Formula; Symmetry; System; Functional; Remark; Result
CaMoN3; C2/m; at 600 K; r2SCAN meta-GGA; -; "κ_L,a 2.4 W/(m·K); LTC along the b-axis 4.7 W/(m·K); lattice thermal conductivity along [001] 3.3 W/(m·K)"
Fe3Nb2Si; P63/mmc; -; r²SCAN + spin-orbit coupling; -; "magnetocrystalline anisotropy K -0.086 MJ/m³; anisotropy energy E_ani -0.014 meV per magnetic atom"
Cr2RhWO8; Cmmm; -; r²SCAN+U shifted to the HSE06 gap; -; real part of the complex refractive index at 589 nm 2.34
Y2Fe17C3; R-3m; -; r²SCAN + spin-orbit coupling; -; "local orbital moment on Y for spin quantisation along the c axis -0.007 μB; local orbital moment on C for spin quantisation along the c axis -0.003 μB; orbital moment μ_L of Y for spins parallel to the a axis -0.007 μB; orbital moment μ_L of C for spins parallel to the a axis -0.005 μB"
ZnMg2Ba; R3m; -; r2SCAN meta-GGA; -; "magnitude of the Zn quadrupole coupling constant 13.4 MHz; highest zero-field quadrupole resonance frequency of the Zn nuclei 4.02 MHz"
Zr2N2Se; P63/mmc; holes; HSE06 + spin-orbit coupling; -; "peak τ-scaled power factor σS²/τ at room temperature 5.4 ×10¹⁰ W/(m K² s); peak τ-scaled power factor σS²/τ at 600 K 15 ×10¹⁰ W/(m K² s); peak τ-scaled power factor σS²/τ at 900 K 30 ×10¹⁰ W/(m K² s)"
Sn4IrRhLa2; Amm2; 193Ir nuclear gamma resonance (NGR) spectrum; r2SCAN meta-GGA; -; "ΔE_Q(Ir) -0.23 mm/s; zz component of the Ir electric-field-gradient tensor in its principal axis system -1.42 ×10²¹ V/m²; iridium electric field gradient (EFG) asymmetry parameter 0.44"
Bi2TeI; R-3m; electrons as charge carriers; r²SCAN + spin-orbit coupling; The undoped crystal's own electrons and holes change the coefficient by 10 μV/K or more up to 10²⁰ per cm³ at 300 K, up to 10²⁰ at 600 K and up to 10²⁰ at 900 K, and the second set's often at heavier doping and lower temperature too. Those values hang on the overlap, and on giving electrons and holes the same relaxation time. r2SCAN can close a real gap. HSE06 gives these bands no gap; "peak τ-scaled power factor σS²/τ at room temperature 2.7 ×10¹⁰ W/(m K² s); peak τ-scaled power factor σS²/τ at 600 K 2.8 ×10¹⁰ W/(m K² s); peak τ-scaled power factor σS²/τ at 900 K 5.7 ×10¹⁰ W/(m K² s)"
IrLaGe; P213; -; r2SCAN meta-GGA; -; "zz component of the Ir electric-field-gradient tensor in its principal axis system 30.7 ×10²¹ V/m²; iridium electric field gradient (EFG) asymmetry parameter 0.00"
a-Ti0.9Al0.1O1.95/MoS2 monolayer heterojunction; -; -; r2SCAN meta-GGA; "a learned potential made the glass; this method failed its lab check"; "insulator density 3.153 g/cc; ε_inf (insulator) 4.280"
BaCa2Sb2; P-3m1; -; r²SCAN + spin-orbit coupling; The undoped crystal's own electrons and holes change the coefficient by 10 μV/K or more up to 10¹⁸ per cm³ at 900 K, and the second set's often at heavier doping and lower temperature too. Those values hang on the gap, and on giving electrons and holes the same relaxation time. r2SCAN usually makes a gap too narrow. HSE06 gives these bands a gap of 1.62 eV; intrinsic electron or hole concentration at 600 K 1.6e+14 per cm³
Zn5Au2Ca; Immm; 197Au nuclear gamma resonance (NGR) spectrum; r2SCAN meta-GGA; -; "ΔE_Q(Au) 1.96 mm/s; zz component of the Au electric-field-gradient tensor in its principal axis system 16.7 ×10²¹ V/m²; gold electric field gradient (EFG) asymmetry parameter 0.82"